First-principles data

* SiBr3CH3* → SiBr3* + CH3* on the Si-terminated (10-11) surface of hexagonal MoSi2: harmonic transition-state theory on RPBE//rev-vdW-DF2 (remark: the surface itself rearranges) 300 °C reverse rate constant per site at unit coverages, log10(k/s⁻¹) -0.8
* splitting of Zn(C2H5)2F* into co-products Zn(C2H5)F* and C2H5* on the (111) face of rhodium: harmonic transition-state theory on rev-vdW-DF2 (remark: this method missed its lab check on barriers; no saddle, as the path falls straight to the products; a reactant or product has no intact minimum; further bonds break past the saddle) 300 °C reverse rate constant per site at unit coverages, log10(k/s⁻¹) 7.0